Relaxed structures from a DFT study of an ordered monolayer of the phosphonic acid C10H6F17O3P (R-PO(OH)2 → RPO3H* + H*, R = 1H,1H,2H,2H-perfluorodecyl, H* on a surface anion) on bare rutile TiO2(110)

They can include metastable forms, forms that only their symmetry keeps from distorting, and reference structures, such as a clean host or a free molecule. Many lattices were held, and may come from another functional. Learned potentials proposed many of the starting structures, and made any amorphous part.

A slab (20 C, 34 F, 22 H, 71 O, 2 P and 30 Ti atoms), relaxed in rev-vdW-DF2 with the first 45 atoms held:
179
Lattice="-13.3526 -1.7434 0 1.4492 -6.9734 0 0 0 48" pbc="T T F"
H -11.21 -8.213 1
H -8.829 -6.47 1
H -6.449 -4.726 1
H -4.068 -2.983 1
H -1.687 -1.239 1
H -5.703 -7.205 1.433
O -9.419 -7.135 1.391
H -3.322 -5.462 1.433
O -7.039 -5.392 1.391
H -11.913 -3.719 1.433
H -0.941 -3.719 1.433
O -4.658 -3.648 1.391
H -9.533 -1.975 1.433
O -13.249 -1.905 1.391
O -2.277 -1.905 1.391
O -2.846 -6.102 2.001
O -11.438 -4.358 2.001
O -0.466 -4.358 2.001
O -9.057 -2.615 2.001
O -6.676 -0.872 2.001
O -7.583 -7.125 3.27
Ti -9.523 -6.973 3.27
Ti -4.037 -6.973 3.27
O -11.463 -6.822 3.27
O -0.491 -6.821 3.27
O -5.202 -5.382 3.27
Ti -7.142 -5.23 3.27
Ti -1.656 -5.23 3.27
O -9.082 -5.078 3.27
O -2.821 -3.639 3.27
Ti -10.247 -3.487 3.27
Ti -4.761 -3.487 3.27
Ti 0.725 -3.487 3.27
O -6.701 -3.335 3.27
O -11.413 -1.895 3.27
O -0.441 -1.895 3.27
Ti -7.867 -1.743 3.27
Ti -2.381 -1.743 3.27
O -4.321 -1.591 3.27
Ti 0 0 3.27
O -2.846 -6.102 4.538
O -11.438 -4.358 4.538
O -0.466 -4.358 4.538
O -9.057 -2.615 4.538
O -6.676 -0.872 4.538
O -9.524 -7.001 5.309
O -7.117 -5.247 5.297
O -4.715 -3.485 5.303
O -13.324 -1.754 5.328
O -2.362 -1.76 5.328
Ti -5.889 -4.332 6.446
O -0.888 -6.258 6.53
Ti -8.354 -6.152 6.474
O -9.48 -4.525 6.545
O -7.094 -2.777 6.54
O -4.725 -1.039 6.545
Ti -10.72 -7.877 6.624
O -7.152 -7.702 6.563
O -11.863 -6.267 6.559
Ti -2.831 -6.117 6.568
O -4.769 -5.957 6.562
Ti -11.415 -4.362 6.596
Ti -0.445 -4.361 6.579
O -2.398 -4.22 6.574
Ti -3.505 -2.587 6.644
O -10.978 -2.474 6.588
O -0.007 -2.473 6.559
Ti -6.669 -0.883 6.601
Ti -1.175 -0.876 6.551
Ti -9.032 -2.638 6.687
O -7.13 -5.222 7.82
O -9.48 -6.974 7.872
O -4.766 -3.504 7.876
O -2.367 -1.732 7.901
O 0 -0.009 7.896
O -2.794 -6.169 8.529
O -11.414 -4.375 8.542
O -0.448 -4.366 8.535
O -6.667 -0.901 8.547
O -8.997 -2.649 8.575
Ti -7.121 -5.237 9.595
Ti -1.637 -5.249 9.727
Ti -4.08 -7.075 9.84
Ti -9.447 -7.017 9.839
O -11.428 -6.826 9.821
O -2.769 -3.662 9.772
Ti -4.726 -3.552 9.801
O -11.396 -1.926 9.816
O -7.524 -7.107 9.927
O -0.484 -6.847 9.933
O -5.204 -5.418 9.874
Ti -12.514 -5.19 9.85
O -9.017 -5.104 9.927
O -0.433 -1.906 9.942
Ti -13.319 -1.747 9.873
O -4.316 -1.632 9.893
Ti -10.183 -3.504 9.998
O -6.664 -3.395 9.986
Ti -7.853 -1.791 10.044
Ti -2.342 -1.761 9.958
O -2.879 -6.029 11.123
O -11.405 -4.421 11.12
O -0.454 -4.399 11.127
O -9.055 -2.623 11.141
O -6.607 -0.897 11.125
H -3.379 -5.351 11.64
O -9.568 -7.124 11.826
H -0.057 -4.952 11.833
O -11.731 -8.529 11.869
O -4.438 -3.664 11.869
O -2.582 -1.912 11.915
H -11.463 -5.488 12.444
H -5.591 -1.229 12.353
P -10.798 -7.563 12.637
P -3.801 -2.506 12.671
H -10.774 -3.028 13.013
O -4.876 -1.423 13.046
O -11.613 -6.271 13.067
H -9.654 -1.765 13.545
H -1.451 -4.065 13.629
F -8.899 -4.775 13.799
C -10.54 -2.344 13.843
H -2.798 -5.168 14.036
C -10.271 -8.382 14.144
C -2.295 -4.227 14.318
C -3.266 -3.041 14.299
H -12.588 -1.968 14.524
F -7.871 -3.008 14.68
F -0.068 -5.822 14.828
H -2.803 -2.151 14.76
H -10 -7.617 14.886
C -8.839 -3.953 14.899
H -4.18 -3.266 14.871
C -10.203 -3.199 15.044
F -7.356 -6.785 15.224
F -6.162 -4.92 15.24
F -11.202 -4.126 15.264
C -1.731 -4.377 15.72
C -7.08 -5.653 15.939
C -0.854 -5.651 15.939
F -1.679 -6.742 16.035
F -0.949 -3.277 16.022
C -8.412 -4.828 16.123
F -4.596 -7.028 16.164
F -10.115 -2.426 16.188
F -9.41 -5.723 16.39
F -0.369 -0.648 16.485
F -2.75 -4.409 16.649
F -12.243 -6.483 16.912
F -7.51 -1.42 17.119
C 0.08 -5.587 17.201
F -8.254 -4.012 17.206
C -5.398 -7.21 17.256
C -6.447 -6.053 17.321
C 0.68 -6.977 17.624
F -4.717 -2.15 17.601
F -5.82 -4.953 17.83
F -10.414 -8.017 17.918
F -12.246 -3.888 18.091
F -7.45 -6.437 18.163
F -1.745 -0.741 18.226
F -0.629 -5.085 18.253
C -4.495 -7.286 18.54
F -3.51 -6.353 18.451
C -11.437 -8.615 18.592
C -5.269 -1.706 18.758
C -12.38 -3.026 19.14
F -10.038 -2.468 19.088
F -6.172 -2.605 19.197
F -10.25 -5.192 19.375
F -5.253 -7.024 19.647
F -11.792 -7.829 19.652
F -4.294 -1.587 19.684
C -11.01 -2.97 19.901
F 0.033 -1.776 20
C -10.487 -4.357 20.411
F -11.148 -2.151 20.986
F -9.325 -4.154 21.073
F -11.369 -4.939 21.252

A slab (20 C, 34 F, 22 H, 71 O, 2 P and 30 Ti atoms), relaxed in rev-vdW-DF2 with the first 45 atoms held:
179
Lattice="3.3121 10.4601 0 -8.5913 1.7433 0 0 0 48" pbc="T T F"
H -7.898 2.247 1
H -5.517 3.991 1
H -3.136 5.734 1
H -0.756 7.477 1
H 1.625 9.221 1
H -4.771 1.511 1.433
O -6.107 3.325 1.391
H -2.391 3.255 1.433
H -0.01 4.998 1.433
O -3.727 5.068 1.391
O -1.346 6.812 1.391
H -6.221 8.485 1.433
O 1.035 8.555 1.391
H -3.84 10.228 1.433
O -5.176 12.042 1.391
O -4.296 0.872 2.001
O -1.915 2.615 2.001
O 0.466 4.358 2.001
O -5.745 7.845 2.001
O -3.364 9.588 2.001
Ti 0 0 3.27
O -6.651 1.591 3.27
Ti -3.105 1.743 3.27
O 0.441 1.895 3.27
O -4.271 3.335 3.27
Ti -6.211 3.487 3.27
Ti -0.725 3.487 3.27
O -1.89 5.078 3.27
Ti -3.83 5.23 3.27
Ti 1.656 5.23 3.27
O -5.77 5.382 3.27
O 0.491 6.821 3.27
Ti -1.449 6.973 3.27
O -3.389 7.125 3.27
Ti -4.555 8.717 3.27
Ti 0.931 8.717 3.27
O -1.008 8.869 3.27
O -5.72 10.308 3.27
Ti -2.174 10.46 3.27
O 1.372 10.612 3.27
O -4.296 0.872 4.538
O -1.915 2.615 4.538
O 0.466 4.358 4.538
O -5.745 7.845 4.538
O -3.364 9.588 4.538
O -6.189 3.472 5.3
O -3.781 5.234 5.308
O -1.434 6.95 5.325
O 0.961 8.71 5.321
O -5.278 12.176 5.312
O 0.045 2.455 6.535
Ti -7.426 2.574 6.489
Ti -4.957 4.38 6.454
O -6.163 5.938 6.526
Ti -0.238 7.838 6.494
O -1.408 9.429 6.537
O -2.345 0.703 6.563
Ti -4.278 0.868 6.627
Ti -1.898 2.607 6.632
O -3.841 2.758 6.558
Ti 0.483 4.338 6.618
O -1.453 4.505 6.592
O 0.924 6.241 6.568
O -3.788 7.684 6.556
Ti -5.739 7.832 6.582
Ti -3.338 9.582 6.562
Ti 2.136 9.58 6.64
O -5.287 9.732 6.578
O -2.913 11.477 6.55
Ti -2.598 6.112 6.656
O -6.198 3.488 7.831
O -8.564 1.767 7.878
O -3.836 5.205 7.874
O -1.439 6.998 7.894
O 0.943 8.689 7.881
O -1.887 2.581 8.541
O -5.729 7.795 8.544
O -3.3 9.591 8.534
O 0.535 4.322 8.552
O -0.991 11.316 8.551
Ti -6.193 3.479 9.608
Ti -4.501 8.708 9.638
O -1.858 5.071 9.793
O -3.417 7.1 9.846
Ti 0.98 8.675 9.806
O -5.644 10.298 9.755
Ti -3.025 1.764 9.938
O 0.505 1.877 9.942
O -4.293 3.306 9.912
Ti 1.607 5.11 9.934
Ti -3.782 5.174 9.85
O 0.505 6.793 9.904
Ti -1.408 6.968 9.869
O -0.95 8.85 9.942
O 1.382 10.564 9.868
Ti -5.237 12.191 9.917
O -6.612 1.608 9.97
Ti -0.717 3.457 9.986
O -5.748 5.341 9.984
Ti -2.039 10.522 9.963
O -1.9 2.607 11.099
O 0.463 4.359 11.111
O -3.358 9.562 11.119
O -0.905 11.291 11.141
O -5.727 7.926 11.211
H -6.254 8.659 11.625
O -3.607 5.201 11.85
O -1.657 6.884 11.858
O 1.321 8.548 11.859
H -3.076 9.001 11.873
O 3.122 10.359 11.874
H -4.665 7.512 12.356
H 0.12 10.952 12.384
P -2.85 6.284 12.634
P 1.948 9.718 12.659
O -3.876 7.437 13.013
H -0.626 4.591 13.074
O 0.839 10.75 13.069
H -3.991 10.872 13.387
H -1.979 3.563 13.559
C -1.344 4.402 13.888
H -4.516 9.337 14.125
C -2.211 5.637 14.181
C -4.554 10.432 14.224
F 1.402 4.994 14.276
C 2.594 9.211 14.257
F -1.769 10.393 14.425
H -1.643 6.454 14.656
H 1.899 8.48 14.697
F -0.186 2.575 14.817
H -3.058 5.387 14.839
H 2.528 10.127 14.867
C -0.567 3.88 15.079
C 0.742 4.669 15.436
F -6.222 4.694 15.532
C -3.852 10.814 15.505
F -7.092 1.734 15.611
C -2.402 10.264 15.634
F -2.476 8.925 15.926
F 0.384 5.845 16.046
F -5.02 7.13 16.112
F -4.342 1.675 16.176
F -1.353 3.858 16.215
F 0.233 9.463 16.24
C -6.844 5.604 16.339
F -4.561 10.353 16.597
C -1.538 10.992 16.725
F -1.778 1.097 17.054
C -5.742 6.455 17.066
F -4.273 4.556 17.197
F -7.549 4.94 17.302
C -0.356 10.13 17.28
F -2.606 6.531 17.441
F -2.335 11.322 17.782
C -4.746 5.601 17.937
F -6.348 7.357 17.886
C -2.571 0.528 18.007
F -0.862 9.214 18.155
F -8.113 2.205 18.297
F 1.942 8.962 18.395
C -3.498 6.401 18.469
F -3.184 1.515 18.722
F -3.879 7.646 18.873
F -5.44 5.106 19.004
F -0.483 6.051 19.033
C 1.638 10.154 18.988
C -0.341 0.416 19.381
F -2.631 4.361 19.371
C -2.781 5.686 19.668
F -0.632 1.693 19.776
C -1.368 6.246 20.033
F 0.924 9.909 20.127
F -4.585 10.634 20.248
F -1.44 7.566 20.311
C -4.818 11.935 20.536
F -6.944 2.11 20.67
F -3.559 5.809 20.781
F -0.924 5.595 21.132
F 3.108 10.269 21.708

A slab (10 H, 65 O and 30 Ti atoms), relaxed in rev-vdW-DF2 with the first 45 atoms held:
105
Lattice="3.3121 10.4601 0 -8.5913 1.7433 0 0 0 48" pbc="T T F"
H -7.898 2.247 1
H -5.517 3.991 1
H -3.136 5.734 1
H -0.756 7.477 1
H 1.625 9.221 1
H -4.771 1.511 1.433
O -6.107 3.325 1.391
H -2.391 3.255 1.433
H -0.01 4.998 1.433
O -3.727 5.068 1.391
O -1.346 6.812 1.391
H -6.221 8.485 1.433
O 1.035 8.555 1.391
H -3.84 10.228 1.433
O -5.176 12.042 1.391
O -4.296 0.872 2.001
O -1.915 2.615 2.001
O 0.466 4.358 2.001
O -5.745 7.845 2.001
O -3.364 9.588 2.001
Ti 0 0 3.27
O -6.651 1.591 3.27
Ti -3.105 1.743 3.27
O 0.441 1.895 3.27
O -4.271 3.335 3.27
Ti -6.211 3.487 3.27
Ti -0.725 3.487 3.27
O -1.89 5.078 3.27
Ti -3.83 5.23 3.27
Ti 1.656 5.23 3.27
O -5.77 5.382 3.27
O 0.491 6.821 3.27
Ti -1.449 6.973 3.27
O -3.389 7.125 3.27
Ti -4.555 8.717 3.27
Ti 0.931 8.717 3.27
O -1.008 8.869 3.27
O -5.72 10.308 3.27
Ti -2.174 10.46 3.27
O 1.372 10.612 3.27
O -4.296 0.872 4.538
O -1.915 2.615 4.538
O 0.466 4.358 4.538
O -5.745 7.845 4.538
O -3.364 9.588 4.538
O -6.188 3.473 5.326
O -3.807 5.215 5.325
O -1.428 6.958 5.326
O 0.954 8.703 5.325
O -5.257 12.191 5.325
Ti -7.383 2.61 6.496
Ti -5.005 4.358 6.496
Ti -2.629 6.105 6.497
Ti -0.244 7.843 6.493
Ti 2.139 9.585 6.495
O -2.327 0.692 6.579
O 0.054 2.438 6.58
O -3.852 2.772 6.598
O -1.47 4.515 6.599
O -6.157 5.923 6.579
O 0.911 6.26 6.597
O -3.777 7.664 6.578
O -1.397 9.409 6.578
O -5.3 9.748 6.597
O -2.92 11.49 6.598
Ti -1.904 2.612 6.725
Ti 0.475 4.348 6.725
Ti -5.737 7.837 6.725
Ti -3.352 9.585 6.725
Ti -0.965 11.325 6.725
O -6.195 3.48 7.886
O -3.816 5.222 7.886
O -1.434 6.968 7.886
O 0.945 8.711 7.886
O -5.264 12.199 7.886
O -1.892 2.594 8.581
O 0.489 4.338 8.584
O -5.723 7.825 8.58
O -3.342 9.568 8.58
O -0.961 11.311 8.581
Ti -6.191 3.471 9.693
Ti -3.809 5.214 9.695
Ti -1.429 6.959 9.693
Ti 0.952 8.701 9.693
Ti -5.26 12.189 9.694
O -6.658 1.613 10.018
O 0.49 1.841 10.031
O -4.278 3.355 10.019
O -1.897 5.099 10.02
O -5.719 5.327 10.033
O 0.485 6.843 10.018
O -3.34 7.07 10.03
O -0.959 8.813 10.031
O -5.726 10.33 10.016
O 1.422 10.557 10.033
Ti -3.084 1.727 10.083
Ti -0.703 3.471 10.083
Ti -6.916 6.956 10.082
Ti -4.534 8.701 10.08
Ti -2.153 10.444 10.082
O -1.896 2.601 11.161
O 0.484 4.345 11.163
O -5.726 7.832 11.16
O -3.345 9.575 11.16
O -0.964 11.316 11.162
